DFT results

When the conversion of adsorbed Ir(acac)(CO)2 into Ir(CH3C(O)CC(CH3)O)(CO)2* and H* on Ir(111) pre-covered with 11.2 Al atoms nm⁻² (1.61 nm² cell, acac: acetylacetonate) is calculated with harmonic transition-state theory on optB88-vdW//rev-vdW-DF2 (remark: the same calculation in rev-vdW-DF2 missed its lab check on clean surfaces' barriers; the surface itself rearranges; a bond is so stretched that an adsorbate may be little more than its pieces; the layer rearranges into a higher form than its reference, and a lower one may exist; it may split as it lands; the barrier may be far too high, as the path may not begin at the reactant's lowest pose; the search may have missed a lower arrangement of the layer; the barrier may be too low, as DFT didn't follow the whole path; may be too fast, as any rise to the separated fragments isn't counted), the log10 of the forward rate constant in s⁻¹ (200 °C) is 0.0, the log10 of the forward rate constant in s⁻¹ (300 °C) is 2.1 and the log10 of the forward rate constant in s⁻¹ (400 °C) is 3.7.

When the reaction Ru(tmm)(CO)3* + O* → Ru(CH2C(CH)CH2)(CO)3* + OH* on Ru(10-15) precovered with 8.9 O per nm² (1.69 nm² cell, tmm: trimethylenemethane) is calculated with harmonic transition-state theory on rev-vdW-DF2 (remark: this method missed its lab check on clean surfaces' barriers; the layer rearranges into a higher form than its reference, and a lower one may exist; an adsorbed state may be short-lived; the layer rearranges into a lower form than its reference; the layer has a lower arrangement that the search missed; the barrier may be far too high, as the path may not begin at the reactant's lowest pose; the search may have missed a lower arrangement of the layer; may be too fast, as any rise to the separated fragments isn't counted), the log10 of the forward rate constant in s⁻¹ (200 °C, per site at unit coverages) is -3.3, the log10 of the forward rate constant in s⁻¹ (300 °C, per site at unit coverages) is -0.4 and the log10 of the forward rate constant in s⁻¹ (400 °C, per site at unit coverages) is 1.7.

We ran harmonic transition-state theory on rev-vdW-DF2 on the reaction Rh(Me-amd)(CO)2* + O* → Rh(CO)2* + CH3NC(CH3)(O)NCH3* on Rh(111) precovered with 10.2 O per nm² (1.57 nm² cell, Me-amd: N,N'-dimethylacetamidinate) (remark: this method missed its lab check on clean surfaces' barriers; the barrier may be too high, as the path starts above the reactants' lowest state; DFT didn't follow the whole path; may be too fast, as any rise to the separated fragments isn't counted) and found that its log10 of the forward rate constant in s⁻¹ (200 °C, per site at unit coverages) is -35.5, its log10 of the forward rate constant in s⁻¹ (300 °C, per site at unit coverages) is -26.9 and its log10 of the forward rate constant in s⁻¹ (400 °C, per site at unit coverages) is -21.0.